{"formula": "A-lanthanum oxide", "case": "Cu(La), charge +2, spin 1, about C1 symmetry, nucleus: La with 7 O at 2.34 to 2.81 Å, 2.72 Å from the atom with the most spin, mean of 2 alike", "xc": "HSE06", "remark": "a lower, rearranged state exists; the isotropic part lacks core polarization", "isotropic part of the ¹³⁹La hyperfine tensor [MHz]": -6.48, "¹³⁹La dipolar hyperfine term A_dip (A∥ = A_iso + 2A_dip) [MHz]": -0.65}